{"compound": "diamond-cubic Ge", "space_group": "Fd-3m", "system": "vacancy of Ge, at the measured lattice, charge -3, spin 1/2, about C1 symmetry, nucleus: Ge with 4 Ge at 2.45 to 2.49 Å, 4.31 Å from the atom with the most spin", "method": "r²SCAN on HSE06 geometries", "remark": "probably depends on the cell's size; sensitive to the k-mesh", "spin density integrated over the atom's Voronoi cell [electrons]": 0.035}
{"compound": "gas-phase negative ion formation via e⁻ + TeBr2 → TeBr⁻ + Br", "method": "B2GP-PLYP-D3(BJ)//ωB97X-D3(BJ)", "remark": "not checked against measurements", "thermochemical threshold at 0 K [eV]": -0.27}